{"compound": "alpha-quartz silica", "system": "Au_{Si}, charge 0, spin 1/2, about C1 symmetry, nucleus: Au with 4 O at 1.88 to 1.92 Å, part of the defect, 1.88 Å from the atom with the most spin", "method": "hybrid DFT (HSE06)", "remark": "transition-metal guests' couplings missed their lab check; the orbital term is left out, and may be large", "principal ¹⁹⁷Au hyperfine value (smallest in size) [MHz]": -52.9, "principal ¹⁹⁷Au hyperfine value (middle in size) [MHz]": -67.1, "principal ¹⁹⁷Au hyperfine value (largest in size) [MHz]": -105, "core-polarization part of the isotropic ¹⁹⁷Au hyperfine coupling [MHz]": -46.3}